At the derived from the RPA on a second structure type (on r2SCAN's orbitals) level, cubic MgPtBi (space group F-43m, #216) shows an absolute energy difference with respect to the PbFCl-type polymorph in the random-phase approximation of 92 meV per atom.